## 14.9 O/nm² adsorbed on the initially bare 4H-SiC (11-20) surface, reaction 1/2 O2(g) → O(surface), A = 1.07 nm² per surface cell
HSE06//r2SCAN+rVV10 results
remark: r2SCAN+rVV10 missed its lab check on metals; a lower structure may exist; a rebuilt layer, which a real surface needn't reach
mean reaction energy (from zero up to this coverage): -3.80 eV
mean reaction energy (from 7.5 per nm² up to this coverage): -3.33 eV

## MgO(111) (hydroxylated, initial bridging OH: 13.1 nm⁻², OH replaced by Br: 9.8 nm⁻²), reaction OH(surface) + HBr(g) → Br(surface) + H2O(g), A = 0.92 nm² per surface cell
HSE06//r2SCAN+rVV10 results
remark: not checked against measurements; a rebuilt layer, which a real surface needn't reach
mean reaction energy (from zero up to this coverage): 0.31 eV
mean reaction energy (from 6.6 per nm² up to this coverage): 0.43 eV

## (001) surface of monoclinic WO3, bare at first, after ligand exchange of 0.9 O per nm² at a ratio of 2 Br per O, reaction O(surface) + Br2(g) → 2 Br(surface) + 1/2 O2(g), A = 1.08 nm² per surface cell
r2SCAN+rVV10 results
remark: not checked against measurements
mean reaction energy (from zero up to this coverage): 0.89 eV

## initially unpassivated silver (111) surface with oxygen adsorbed to an areal density of 6.9 atoms/nm², reaction 1/2 O2(g) → O(surface), A = 0.86 nm² per surface cell
r2SCAN+rVV10 results
remark: this method missed its lab check; a rebuilt layer, which a real surface needn't reach
mean reaction energy (from zero up to this coverage): -0.59 eV
mean reaction energy (from 4.6 per nm² up to this coverage): -0.60 eV

## initially unpassivated aluminum (100) surface with iodine adsorbed to an areal density of 6.3 atoms/nm², reaction HI(g) → I(surface) + 1/2 H2(g), A = 1.27 nm² per surface cell
rev-vdW-DF2//r2SCAN+rVV10 results
remark: r2SCAN+rVV10 missed its lab check; a rebuilt layer, which a real surface needn't reach
mean reaction energy (from zero up to this coverage): -1.48 eV

## ZrN(100) from a bare start, with 7.2 N per nm² substituted, each by 2 O, reaction N(surface) + 2 H2O(g) → 2 O(surface) + NH3(g) + 1/2 H2(g), A = 0.84 nm² per surface cell
RPBE//r2SCAN+rVV10 results
remark: not checked against measurements; a rebuilt layer, which a real surface needn't reach
mean reaction energy (from zero up to this coverage): -2.50 eV
mean reaction energy (from 4.8 per nm² up to this coverage): -3.51 eV

## initially unpassivated iridium (100) surface with fluorine adsorbed to an areal density of 20.4 atoms/nm², reaction 1/2 F2(g) → F(surface), A = 1.18 nm² per surface cell
r2SCAN+rVV10 results
remark: this method missed its lab check; a rebuilt layer, which a real surface needn't reach
mean reaction energy (from zero up to this coverage): -2.44 eV
mean reaction energy (from 13.6 per nm² up to this coverage): -1.87 eV

## initially bare rutile SnO2(110), after replacing 0.8 O per nm² by S, reaction O(surface) + H2S(g) → S(surface) + H2O(g), A = 1.29 nm² per surface cell
RPA@PBEsol//r2SCAN+rVV10 results
remark: not checked against measurements; sensitive to the slab's thickness
mean reaction energy (from zero up to this coverage): -0.69 eV

## F-adsorbed GaN(10-10) (θ = 12.2 F/nm², initially adsorbate-free surface), reaction 1/2 F2(g) → F(surface), A = 0.99 nm² per surface cell
r2SCAN+rVV10 results
remark: not checked against measurements; a rebuilt layer, which a real surface needn't reach; this coverage is unstable against its neighbours, or a lower structure was missed
mean reaction energy (from 8.1 per nm² up to this coverage): -2.63 eV

## Ge(100)-(2×1), with one Cl on each dimer atom, after replacing 1.6 Cl per nm² by F, reaction Cl(surface) + 1/2 F2(g) → F(surface) + 1/2 Cl2(g), 1.28 nm² cell
r2SCAN+rVV10 results
remark: this method missed its lab check on metals
mean reaction energy (from zero up to this coverage): -1.51 eV

## Cl-adsorbed β-Si3N4(0001) (rearranged, initially bare, 9.3 atoms/nm²), reaction HCl(g) → Cl(surface) + 1/2 H2(g), A = 1.50 nm² per surface cell
HSE06//r2SCAN+rVV10 results
remark: not checked against measurements; a rebuilt layer, which a real surface needn't reach; its edge-sharing tetrahedra may be unusually reactive
mean reaction energy (from zero up to this coverage): -0.55 eV

## reconstructed clean C54-TiSi2(001) after adsorption of 3.8 Br per nm², reaction 1/2 Br2(g) → Br(surface), A = 1.57 nm² per surface cell
rev-vdW-DF2//r2SCAN+rVV10 results
remark: not checked against measurements; a rebuilt layer, which a real surface needn't reach
mean reaction energy (from zero up to this coverage): -2.36 eV
mean reaction energy (from 0.6 per nm² up to this coverage): -2.38 eV